DFT results

Formula & Symmetry & Case & Theory & Remark & Result \\
\hline
SrScAg$_2$Ga$_2$ & No. 164 & - & r2SCAN meta-GGA & - & density of states within about 0.2 eV of the Fermi level 0.463 states/eV per atom \\
PuIr$_3$B$_2$ & No. 191 & +2.4% biaxial strain in the (0001) plane, other dimensions held & r2SCAN meta-GGA & - & density of states within about 0.2 eV of the Fermi level 0.387 states/eV per atom; spin polarisation near the Fermi level 55.64 %; largest spin moment on one atom 4.988 μB; energy relative to the unstrained cell 27.09 meV/atom; mean in-plane stress, positive in tension 12.62 GPa \\
Ta$_2$Nb$_2$VC$_5$ & No. 160 & +1.5% biaxial strain in the (0001) plane & r2SCAN meta-GGA & - & density of states within about 0.2 eV of the Fermi level 0.366 states/eV per atom; mean in-plane stress, positive in tension 8.500 GPa \\
Ta$_3$NbO$_5$ & No. 8 & on the lattice of Ta3NbN5 & GGA-PBEsol & - & density of states within about 0.2 eV of the Fermi level 0.344 states/eV per atom \\
HfNbLiCuSn$_4$ & No. 25 & on the lattice of HfZrLiCuSn4 & GGA-PBEsol & - & density of states within about 0.2 eV of the Fermi level 0.278 states/eV per atom \\
TiNbCd8 & P4/m & on the lattice of TiNbAu8 & HSE06 hybrid DFT & - & density of states within about 0.2 eV of the Fermi level 0.311 states/eV per atom; spin polarisation near the Fermi level -13.59 %; largest spin moment on one atom 1.636 μB \\
Rh$_6$ZnPt & No. 65 & - & HSE03 & - & density of states within about 0.2 eV of the Fermi level 0.805 states/eV per atom \\
Cd$_3$PbTe$_4$ & No. 221 & - & r2SCAN meta-GGA & - & density of states within about 0.2 eV of the Fermi level 0.220 states/eV per atom; shear modulus (Hill average) 23.34 GPa; Young's modulus (Hill average) 60.56 GPa; elastic constant C11 89.46 GPa; elastic constant C12 29.92 GPa; elastic constant C44 19.82 GPa \\
HfMgTi$_2$P$_2$ & No. 107 & - & DFT-LDA & doubtful: the average over energy may be far from the value at the Fermi level itself, and can even change the other way & density of states within about 0.2 eV of the Fermi level 0.936 states/eV per atom \\
ordered Ta$_{0.5}$Nb$_{0.5}$Zn$_3$ & No. 123 & - & WC & - & density of states within about 0.2 eV of the Fermi level 0.341 states/eV per atom \\
NaTlAs & C2/m & - & TM & - & density of states within about 0.2 eV of the Fermi level 0.357 states/eV per atom \\
beta-ZrSi & - & -3% uniaxial strain along [001] & r2SCAN meta-GGA & - & density of states within about 0.2 eV of the Fermi level 0.244 states/eV per atom; mean Fermi velocity 5.295 10⁵ m/s; energy relative to the unstrained cell 10.47 meV/atom; uniaxial stress, positive in tension -6.472 GPa \\